Sc2Rh5AlB2 (No. 127)
functional: r2SCAN
V/N: 13 Å³ per atom

Y2SbTeCl (No. 160)
functional: r2SCAN+rVV10
V/N: 31 Å³ per atom

CaMnHf2Se6 (No. 43)
functional: r2SCAN
V/N: 26 Å³ per atom

Li2MgCdHfO5 (C2)
functional: r2SCAN
V/N: 11 Å³ per atom

Co3Zn (No. 221)
functional: r2SCAN
V/N: 11 Å³ per atom

BiGeS4 (No. 121)
functional: r2SCAN+rVV10
V/N: 26 Å³ per atom

Al4SiO8 (No. 14)
functional: HSE06
V/N: 8 Å³ per atom

Mn2CoSi3 (P3)
functional: r2SCAN
V/N: 11 Å³ per atom